Computed values

transition-state theory with Eckart tunneling on PBE0-D3(BJ)//ωB97X-D3(BJ) run on gas-phase proton-transfer reaction Hf(CH₃O)I₃ + CH₃OH → Hf(CH₃O)₂I₂ + HI (remark: the same calculation in ωB97M-V missed its lab check on rates) finished: log₁₀ of the second-order rate constant (cm³ molecule⁻¹ s⁻¹) in the infinite-pressure limit at 100 °C = -15.2, log₁₀ of the second-order rate constant (cm³ molecule⁻¹ s⁻¹) in the infinite-pressure limit at 200 °C = -14.9, log₁₀ of the second-order rate constant (cm³ molecule⁻¹ s⁻¹) in the infinite-pressure limit at 300 °C = -14.8, log₁₀ of the second-order rate constant (cm³ molecule⁻¹ s⁻¹) in the infinite-pressure limit at 400 °C = -14.6
transition-state theory with Eckart tunneling on PW6B95-D3(BJ)//ωB97X-D3(BJ) run on gas-phase proton-transfer reaction Ta(CH₃O)₄(NH₂) + NH₃ → Ta(CH₃O)₃(NH₂)₂ + CH₃OH (remark: the same calculation in ωB97M-V missed its lab check on rates) finished: log₁₀ of the second-order rate constant (cm³ molecule⁻¹ s⁻¹) in the infinite-pressure limit at 100 °C = -18.4, log₁₀ of the second-order rate constant (cm³ molecule⁻¹ s⁻¹) in the infinite-pressure limit at 200 °C = -17.5, log₁₀ of the second-order rate constant (cm³ molecule⁻¹ s⁻¹) in the infinite-pressure limit at 300 °C = -16.9, log₁₀ of the second-order rate constant (cm³ molecule⁻¹ s⁻¹) in the infinite-pressure limit at 400 °C = -16.4
transition-state theory with Eckart tunneling on PBE0-D3(BJ)//ωB97X-D3(BJ) run on the gas-phase protolysis CoCp2 + HCOOH → Co(HCOO)Cp + CpH (remark: the same calculation in ωB97M-V missed its lab check on rates; part of the path wasn't followed, so the barrier may be higher; needs a change of spin, so may be far slower; another path, which needs no crossing of spins, may set the rate) finished: log10 k at 400 °C (quartet path, high-pressure limit, k in cm³ molecule⁻¹ s⁻¹) = -16.1
transition-state theory with Eckart tunneling on r2SCAN-D4//ωB97X-D3(BJ) run on the gas-phase ligand exchange TaH(CH3)3Cl + SiH4 → TaH2(CH3)3 + SiH3Cl (remark: not checked against measurements) finished: log₁₀ of the second-order rate constant (cm³ molecule⁻¹ s⁻¹) in the infinite-pressure limit at 100 °C = -25.7, log₁₀ of the second-order rate constant (cm³ molecule⁻¹ s⁻¹) in the infinite-pressure limit at 200 °C = -23.2, log₁₀ of the second-order rate constant (cm³ molecule⁻¹ s⁻¹) in the infinite-pressure limit at 300 °C = -21.5, log₁₀ of the second-order rate constant (cm³ molecule⁻¹ s⁻¹) in the infinite-pressure limit at 400 °C = -20.3